Crystal & System & Theory & Remark & Initial-state O 1s binding-energy shift (relative to its element's mean in the defect-free film) [eV] & Initial-state O 1s binding-energy shift (relative to the same atom without the defect) [eV] \\
\hline
amorphous InGaZnO4 (cooled at 3 K/ps) & O atom (bonded to 3 In and 1 Ga; 3.61 Å from the defect) at interstitial H (charge -1; as a hydroxyl; nearest metals Zn at 2.5 Å, Zn at 2.6 Å, Ga at 2.7 Å, Zn at 2.8 Å and Ga at 3.2 Å) & r2SCAN & not checked against measurements; a learned potential made the glass; metals trap two of the electrons, and in HSE06 such forms are almost never as stable as charge +1; includes a lasting rearrangement of the glass; without the cell's charged background, about 0.2 eV higher per unit of positive charge; with the core hole its sign may differ & 0.30 & -0.11 \\